Calculated properties

Q: What does r²SCAN give for monoclinic In3S5Tl (space group C2/m, #12)?
A: The distance to the next valence band is 0.04 eV.

Q: What does r²SCAN+U give for orthorhombic RbFeCl3·2H2O (space group Pcca, #54)?
A: The electrons per atom (filled shells, Rb 4p) is 6.0, the band centre from the valence band top (filled shells, Rb 4p) is -9.99 eV, the electrons per atom (filled shells, Fe 3d) is 6.2, the band centre from the valence band top (filled shells, Fe 3d) is -3.31 eV, the electrons per atom (filled shells, O 2p) is 5.0 and the band centre from the valence band top (filled shells, O 2p) is -5.59 eV.

Q: What does r²SCAN give for triclinic GeKLi3O4 (space group P-1, #2)?
A: The energy above hull is 0.0 meV/atom, the cohesive energy is 4.41 eV/atom and the density is 3.19 g/cm³.

Q: What does r²SCAN give for rhombohedral AgPt2Rh (space group R-3m, #166)?
A: The permittivity at 633 nm (ε1) is -17 and the permittivity at 633 nm (ε2) is 21.

Q: What does r²SCAN+rVV10 give for orthorhombic OP3Sr6 (space group Cmc21, #36)?
A: The resistivity times mean free path along worst axis is 153 ×10⁻¹⁶ Ω m² and the spin polarisation of current is 38 %.

Task: estimate the r²SCAN result for TaB2 (space group I41/amd).
Answer: states at Fermi level with spin-orbit coupling 0.30 per eV per atom and cohesive energy with spin-orbit coupling 7.29 eV/atom
Experimentally, TaB2 (P6/mmm) has a cohesive energy of 502.9 kcal/mol (derived from formation enthalpy at 298 K).

Task: estimate the r²SCAN result for tetragonal Ag3Sc4 (space group I4/mmm, #139).
Answer: permittivity at 633 nm (ε1) 0.95 and permittivity at 633 nm (ε2) 14

Task: estimate the r²SCAN+U result for monoclinic AcCuKO3 (space group C2/m, #12).
Answer: computed least direct gap 1.72 eV and computed band gap with spin-orbit coupling 1.64 eV

Q: What does r²SCAN+rVV10 give for orthorhombic Bi2CuHfS5 (space group Cmc21, #36)?
A: The computed band gap with spin-orbit coupling is 0.00 eV.

Q: What does r²SCAN give for Ti5Zn2Ga (space group I4/mmm)?
A: The interband ε2 (0.5 eV) is 57, the interband ε2 (0.75 eV) is 50, the interband ε2 (1 eV) is 37, the interband ε2 (1.25 eV) is 30, the interband ε2 (1.5 eV) is 27 and the interband ε2 (2 eV) is 21.

Task: estimate the r²SCAN result for tetragonal BiNSr2Zn (space group P4/mmm, #123).
Answer: reflectance (450 nm) 40 %, reflectance (550 nm) 34 %, reflectance (633 nm) 35 % and reflectance (650 nm) 36 %

Q: What does r²SCAN give for rhombohedral Au4CaMg2Zn (space group R-3m, #166)?
A: The plasma frequency is 5.52 eV, the rms Fermi velocity is 8.80 ×10⁵ m/s, the resistivity times mean free path is 15.0 ×10⁻¹⁶ Ω m², the lowest plasma frequency is 4.59 eV, the highest plasma frequency is 5.93 eV and the resistivity times mean free path along best axis is 13.4 ×10⁻¹⁶ Ω m².

Task: estimate the r²SCAN result for TaVMo (space group P4/nmm).
Answer: field gradient Vzz (Ta) 3.70 ×10²¹ V/m², field gradient's asymmetry (Ta) 0.00, quadrupole coupling size (Ta) 283 MHz, highest NQR line (Ta) 60.7 MHz, field gradient Vzz (V) -1.29 ×10²¹ V/m² and field gradient's asymmetry (V) 0.00

Task: estimate the r²SCAN result for monoclinic Ce3LiNa2S6 (space group C2/m, #12).
Answer: quadrupole coupling size (Li) 0.0076 MHz and highest NQR line (Li) 0.0038 MHz

Task: estimate the r²SCAN result for orthorhombic GaMg6Sn2 (space group Immm, #71).
Answer: absorption of a small sphere in water (400 to 700 nm) 4.1 μm²/μm³ and absorption of a small sphere in water (700 to 1350 nm) 7.5 μm²/μm³

Task: estimate the r²SCAN+rVV10 result for tetragonal Ba2La4O2Sb3 (space group I4/mmm, #139).
Answer: states at the Fermi level per eV per atom of its element (Ba 5d) 0.25, states at the Fermi level per eV per atom of its element (La 5d) 0.66, states at the Fermi level per eV per atom of its element (La 4f) 0.077, states at the Fermi level per eV per atom of its element (Sb 5s) 0.001, states at the Fermi level per eV per atom of its element (Sb 5p) 0.031 and states at the Fermi level per eV per atom of its element (O 2p) 0.055

Q: What does r²SCAN give for trigonal Cu2F8Ta (space group P-3m1, #164)?
A: The computed whole band gap of the insulating spin is 2.11 eV.

Q: What does r²SCAN+U give for triclinic CaCoO8P2Sr (space group P-1, #2)?
A: The elastic constant (C44) is 45.5 GPa, the elastic constant (C55) is 41.0 GPa, the elastic constant (C66) is 31.3 GPa, the elastic constant (C14) is 7.3 GPa, the elastic constant (C15) is 11.1 GPa and the elastic constant (C16) is 3.2 GPa.

Task: estimate the r²SCAN+rVV10 result for monoclinic Rb2S4SmTm (space group P2/m, #10).
Answer: hole mass (along a) 0.63 m_e, hole mass (along b) 0.63 m_e and hole mass (normal to the ab plane) 4.2 m_e

Q: What does r²SCAN give for rhombohedral F12RbRh3Tl2 (space group R-3m, #166)?
A: The gap slope with pressure is 38.6 meV/GPa, the computed gap slope with log volume is -1.17 eV, the computed least direct gap slope with log volume is -1.17 eV and the hydrostatic bulk modulus is 30.3 GPa.

Task: estimate the r²SCAN+rVV10 result for Rb4U3PuTe8 (space group R-3m).
Answer: net magnetic moment 0.88 μB per atom

Task: estimate the r²SCAN+rVV10 result for Rb2CaYbBi2 (space group P-4m2).
Answer: energy above hull 1 meV/atom, cohesive energy 2.71 eV/atom, density 5.32 g/cm³ and formation energy with spin-orbit coupling -0.812 eV/atom

Task: estimate the r²SCAN+rVV10 result for K3In2Bi2 (space group Immm).
Answer: states at Fermi level with spin-orbit coupling 0.24 per eV per atom

Task: estimate the r²SCAN+rVV10 result for triclinic C12H24Br2FeN24O6 (space group P-1, #2).
Answer: electrons per atom (filled shells, Fe 3d) 6.5, band centre from the valence band top (filled shells, Fe 3d) -0.90 eV, electrons per atom (filled shells, C 2p) 2.2, band centre from the valence band top (filled shells, C 2p) -6.68 eV, electrons per atom (filled shells, O 2p) 5.0 and band centre from the valence band top (filled shells, O 2p) -5.49 eV

Q: What does r²SCAN give for orthorhombic Sc2Y (space group Cmcm, #63)?
A: The colour CIELAB (L*) is 79, the colour CIELAB (a*) is 1, the colour CIELAB (b*) is -3 and the colour CIELAB (C*) is 3.

Task: estimate the HSE06 result for K3YPu2Se6 (space group C2/m).
Answer: computed least direct gap 2.59 eV

Q: What does r²SCAN give for hexagonal BLaNi4 (space group P6/mmm, #191)?
A: The absorption of a small sphere in water (400 to 700 nm) is 15 μm²/μm³ and the absorption of a small sphere in water (700 to 1350 nm) is 4.7 μm²/μm³.

Q: What does r²SCAN+U give for trigonal AgBiCoF6 (space group P-31c, #163)?
A: The field gradient Vzz (Co) is 9.93 ×10²¹ V/m², the field gradient's asymmetry (Co) is 0.00, the quadrupole coupling size (Co) is 101 MHz, the highest NQR line (Co) is 21.6 MHz, the field gradient Vzz (F) is -5.98 ×10²¹ V/m² and the field gradient's asymmetry (F) is 0.38.

Task: estimate the r²SCAN+U result for triclinic FeMn3O24P6Sn2 (space group P1, #1).
Answer: sizes of spin moments (with spin-orbit coupling, Fe) 3.95 μB and net spin moment (with spin-orbit coupling) 9.00 μB per formula unit

Q: What does r²SCAN give for orthorhombic CuLaZn3 (space group Cmcm, #63)?
A: The resistivity times mean free path along worst axis is 19.8 ×10⁻¹⁶ Ω m².

Q: What does r²SCAN+rVV10 give for tetragonal AgHg2InTe4 (space group I-42m, #121)?
A: The electrons per atom (filled shells, Ag 4d) is 9.9, the band centre from the valence band top (filled shells, Ag 4d) is -3.88 eV, the electrons per atom (filled shells, Hg 5d) is 10, the band centre from the valence band top (filled shells, Hg 5d) is -7.06 eV, the electrons per atom (filled shells, In 5s) is 1.1 and the band centre from the valence band top (filled shells, In 5s) is -6.34 eV.

Q: What does r²SCAN give for tetragonal MnPt2Sc (space group I4/mmm, #139)?
A: The site moments (Mn) is 4.16 μB and the site moments (Pt) is 0.16 μB.